{"compound": "low-density amorphous structure of InGaZnO₄ at 5.24 grams per cubic centimetre", "system": "Zn atom (bonded to 4 O; 3.47 Å from the defect) at an O vacancy (charge 0; the missing O was bonded to 1 Ga and 2 Zn; nearest metals Zn at 1.4 Å, Zn at 1.6 Å, Ga at 1.6 Å, Zn at 3.5 Å and Ga at 3.6 Å)", "method": "LAK on r2SCAN geometries", "remark": "such values missed their lab check; a learned potential made the glass", "⁶⁷Zn C_Q [MHz]": -18.4}